{"compound": "SnZrSSe3", "system": "2D slab, ΔL/L_0 = +2% along the in-plane direction orthogonal to a shortest lattice vector, other dimensions clamped", "method": "LDA", "remark": "doubtful", "vacuum work function [eV]": 6.0}
{"compound": "TiSSe", "system": "sheet", "method": "r²SCAN", "vacuum work function [eV]": 5.5}
{"compound": "GeInGaTe4", "system": "2D slab, at the lattice parameters of GeBiGaTe4", "method": "r²SCAN", "remark": "doubtful", "vacuum work function [eV]": 5.3}
{"compound": "MoTe2", "system": "2D slab", "method": "PBEsol", "vacuum work function [eV]": 4.5}
{"compound": "NbS2", "system": "2D slab, uniaxial strain of -1% in the sheet plane, transverse to the shortest primitive vector", "method": "MS2", "vacuum work function [eV]": 5.4}
{"compound": "InC12", "system": "2D slab, at the lattice parameters of LiC12", "method": "r2SCAN+rVV10", "remark": "doubtful", "vacuum work function [eV]": 3.6}
{"compound": "SnGeBi4Se8", "system": "2D slab, isotropic in-plane strain of +2%", "method": "BLYP+D3(BJ)", "remark": "doubtful", "vacuum work function [eV]": 5.5}
{"compound": "ZrSn3Se8", "system": "sheet", "method": "PBEsol", "vacuum work function [eV]": 5.8}
{"compound": "TaZrHfS6", "system": "2D slab, isotropic in-plane strain of +2.4%", "method": "r²SCAN", "vacuum work function [eV]": 5.2}
{"compound": "ZrTe2", "system": "sheet", "method": "PBEsol", "vacuum work function [eV]": 4.9}
{"compound": "LiC12", "system": "2D slab", "method": "WC", "vacuum work function [eV]": 3.4}
{"compound": "ReMoSe4", "system": "2D slab, uniaxial strain of +1% parallel to the shortest primitive vector", "method": "WC", "vacuum work function [eV]": 4.3}